DFT results

LaPd4Au (space group Cmmm)
functional: PET-OMat-S (machine-learned potential)
bulk elastic modulus: 119 GPa

FeZnSn₂O₆ (space group R3)
functional: SevenNet-l3i5 (machine-learned potential)
bulk elastic modulus: 129 GPa

MnGaAl (space group P4₂/mmc)
functional: DFT (r2SCAN)
remark: doubtful
bulk elastic modulus: 95 GPa

CaPdSb₂O₆ (space group R3)
functional: DFT-PBEsol
bulk elastic modulus: 50 GPa

Sr₂GeN₂F₂ (space group P3̄m1)
functional: DFT-PBEsol
bulk elastic modulus: 62 GPa

PtPdAgZn (space group Pmmm)
functional: DFT-PBEsol
bulk elastic modulus: 179 GPa

KCe₂FeO₆ (space group R3̄)
functional: DFT (r2SCAN)
bulk elastic modulus: 68 GPa

Rb₂SeF₄Br₂ (space group I4/mmm)
functional: vdW-DF3-opt2
bulk elastic modulus: 18 GPa

Ta₄Rh₄Ga₂BiSb (space group I4̄)
functional: B3LYP
bulk elastic modulus: 163 GPa

Hg₈S₃Se₅ (space group R3m)
functional: Stillinger-Weber (force field)
bulk elastic modulus: 57 GPa

V2CoSi2 (space group Immm)
functional: PET-OMat-S (machine-learned potential)
bulk elastic modulus: 193 GPa

MgHgTe₂ (space group C2/m)
functional: PET-MAD-S 1.6 (machine-learned potential)
bulk elastic modulus: 19 GPa

LuIn2Al (space group P4/mmm)
functional: vdW-DF2
bulk elastic modulus: 43 GPa

NiAuAl₂ (space group P3m1)
functional: EAM (force field)
remark: doubtful: it relaxed to a cell whose proportions differ from the given one's by over 8%
bulk elastic modulus: 104 GPa

Sr₄BiMoH₄ (space group Cmmm)
functional: hybrid DFT (HSE06)
bulk elastic modulus: 32 GPa

Ca₆Mg₂N (space group Fm3̄m)
functional: DFT-PBEsol
bulk elastic modulus: 29 GPa

CuAlGaS₃Br (space group Cm)
functional: PET-MAD-S 1.6 (machine-learned potential)
bulk elastic modulus: 46 GPa

MnAg₂ (space group P4/nmm)
functional: DFT-PBEsol
remark: not the ground state
bulk elastic modulus: 120 GPa

HfOsIrAl (space group F-43m)
functional: DFT-PBEsol
bulk elastic modulus: 243 GPa

RbNa2P (space group Fm-3m)
functional: MACE-MPA-0 (machine-learned potential)
bulk elastic modulus: 27 GPa

Tl₄GeSb₂Te (space group I4̄2m)
functional: DFT-PBEsol
bulk elastic modulus: 35 GPa

Ba₂FeAuN (space group P4/mmm)
functional: hybrid DFT (HSE06)
bulk elastic modulus: 51 GPa

NaScGeBr₃Cl₃ (space group P1)
functional: DFT-PBEsol
bulk elastic modulus: 19 GPa

Cs₂SrSn₂Se₄ (space group C2/m)
functional: DFT-PBEsol
bulk elastic modulus: 22 GPa

SrPdBr₆ (space group R3̄)
functional: PET-MAD-S 1.6+D3(BJ) (machine-learned potential)
bulk elastic modulus: 29 GPa

Hf₂ZnGa₃ (space group R3̄m)
functional: PET-MAD-S 1.6 (machine-learned potential)
bulk elastic modulus: 110 GPa

Al₂GeS (space group I4̄2d)
functional: SevenNet-l3i5 (machine-learned potential)
bulk elastic modulus: 65 GPa

La₂Ni₃Sn (space group P6̄m2)
functional: DFT-PBEsol
bulk elastic modulus: 86 GPa

Li₃F₂Cl (space group P3̄m1)
functional: PET-MAD-S 1.6 (machine-learned potential)
bulk elastic modulus: 53 GPa

Sr₂In₃Sn (space group Cm)
functional: PET-OMAD-S (machine-learned potential)
bulk elastic modulus: 36 GPa

TlSnI3 (space group R-3)
functional: r2SCAN+rVV10
bulk elastic modulus: 16 GPa

HfZr2Ga3Al6 (space group Fmmm)
functional: MACE-MPA-0 (machine-learned potential)
bulk elastic modulus: 101 GPa